{"formula": "Nb4C2P", "sg": "Cmcm", "case": "(023) surface", "xc": "r²SCAN", "vacuum work function [eV]": 3.77}
{"formula": "YMnB(001) surface", "sg": "P4/nmm, no. 129", "xc": "r²SCAN", "vacuum work function [eV]": 3.60}
{"formula": "Sr3NiZn2", "sg": "Pnma", "case": "(100) surface", "xc": "r2SCAN+rVV10", "vacuum work function [eV]": 2.71}
{"formula": "V6CoNi(201) surface", "sg": "Pm-3, no. 200", "case": "spin-unpolarized", "xc": "r²SCAN", "vacuum work function [eV]": 4.19}
{"formula": "YPdZn(101) surface", "sg": "Pnma, no. 62", "xc": "r2SCAN+rVV10", "vacuum work function [eV]": 3.45}
{"formula": "NbVP(001) surface", "sg": "Pnma, no. 62", "xc": "r²SCAN", "vacuum work function [eV]": 4.23}
{"formula": "δ-Sb2Te(01-11) surface", "xc": "r2SCAN+D4", "vacuum work function [eV]": 4.25}
{"formula": "9R-BaRuO3(10-11) surface", "sg": "R-3m, no. 166", "xc": "r²SCAN", "vacuum work function [eV]": 2.75}
{"formula": "HfNiBi(001) surface", "sg": "Pmma, no. 51", "case": "spin-unpolarized", "xc": "r²SCAN", "vacuum work function [eV]": 4.18}
{"formula": "SrAuIn2(130) surface", "sg": "Cmcm, no. 63", "xc": "r²SCAN", "vacuum work function [eV]": 3.37}
{"formula": "CsAu2Bi2(103) surface", "sg": "C2/m, no. 12", "xc": "r2SCAN+rVV10", "vacuum work function [eV]": 3.41}
{"formula": "Hf6CN2(101) surface", "sg": "P-31m, no. 162", "xc": "r²SCAN", "vacuum work function [eV]": 3.18}
{"formula": "LiGa", "sg": "Fd-3m", "case": "(111) surface", "xc": "r²SCAN", "vacuum work function [eV]": 3.02}
{"formula": "Ca3Au3In", "sg": "Cmcm", "case": "(001) surface", "xc": "r²SCAN", "vacuum work function [eV]": 3.61}
{"formula": "MnNiSi(101) surface", "sg": "Pnma, no. 62", "xc": "r²SCAN", "vacuum work function [eV]": 4.35}
{"formula": "FePd8(211) surface", "sg": "I4/mmm, no. 139", "xc": "r²SCAN", "vacuum work function [eV]": 4.70}
{"formula": "Ti2TcIr(110) surface", "sg": "Fm-3m, no. 225", "xc": "r2SCAN+rVV10", "vacuum work function [eV]": 4.72}
{"formula": "Rh4Al13", "sg": "C2/m", "case": "(11-1) surface", "xc": "r²SCAN", "vacuum work function [eV]": 4.22}
{"formula": "MgPt6Al8(10-10) surface", "sg": "R-3, no. 148", "xc": "r²SCAN", "vacuum work function [eV]": 4.69}
{"formula": "LiAg3Au3(21-30) surface", "sg": "P63/m, no. 176", "xc": "r²SCAN", "vacuum work function [eV]": 4.42}
{"formula": "Zr6ZnIn5(010) surface", "sg": "Cmmm, no. 65", "xc": "r²SCAN", "vacuum work function [eV]": 4.00}
{"formula": "Ni4Ir", "sg": "I4/m", "case": "(231) surface", "xc": "r²SCAN", "vacuum work function [eV]": 4.76}
{"formula": "Ti3Si(130) surface", "sg": "P42/n, no. 86", "xc": "r²SCAN", "vacuum work function [eV]": 3.89}
{"formula": "Rh2HfGa", "sg": "I4/mmm", "case": "(112) surface", "xc": "r²SCAN", "vacuum work function [eV]": 4.38}
{"formula": "Tb2Pd5Ge2", "sg": "P4/mmm", "case": "(102) surface", "xc": "r²SCAN", "vacuum work function [eV]": 4.19}
{"formula": "La3CuSi2", "sg": "Pnma", "case": "(101) surface", "xc": "r2SCAN+rVV10", "vacuum work function [eV]": 2.63}
{"formula": "CoNi7Si8", "sg": "P-1", "case": "(1-10) surface, no spin", "xc": "GGA-PBEsol", "vacuum work function [eV]": 4.56}
{"formula": "HfZr3N4(01-18) surface", "sg": "R-3m, no. 166", "xc": "r²SCAN", "vacuum work function [eV]": 2.14}
{"formula": "BaPd2Zn2(110) surface", "sg": "Fddd, no. 70", "xc": "r²SCAN", "vacuum work function [eV]": 2.96}
{"formula": "CaCu2Sn2", "sg": "C2/m", "case": "(100) surface", "xc": "r²SCAN", "vacuum work function [eV]": 2.53}
{"formula": "TaIrSi(112) surface", "sg": "Pnma, no. 62", "xc": "r2SCAN+rVV10", "vacuum work function [eV]": 4.79}
{"formula": "Rh2Zn2B(010) surface", "sg": "Cmcm, no. 63", "xc": "r²SCAN", "vacuum work function [eV]": 3.81}